Simulation summary

Task: estimate the HSE06+D3(BJ) result for monoclinic Ta$_2$Te$_3$ (space group P2$_1$/m, No. 11).
Answer: average DOS within approximately ±0.2 eV of the Fermi level 0.277 states/eV per atom

Task: estimate the PBEsol result for the (110) facet of monoclinic Sc$_6$N$_5$ (space group C2/m, No. 12) (13.6 Å film).
Answer: average DOS within approximately ±0.2 eV of the Fermi level 0.441 states/eV per atom

Q: What does HSE06 give for a (110)-oriented film of Ba$_2$MgAu (about 8 Å thick (on the ordered crystal's own axes))?
A: The average DOS within approximately ±0.2 eV of the Fermi level is 0.950 states/eV per atom.

Task: estimate the PBEsol result for orthorhombic Ba$_2$Sr$_3$Pd (space group Immm, No. 71).
Answer: average DOS within approximately ±0.2 eV of the Fermi level 0.989 states/eV per atom, G$_{VRH}$ 8.94 GPa, Hill Young's modulus E$_H$ 22.10 GPa, ν$_{VRH}$ 0.237, longitudinal acoustic velocity (polycrystalline average) 2.622 km/s and transverse acoustic velocity v$_T$ in polycrystalline form 1.540 km/s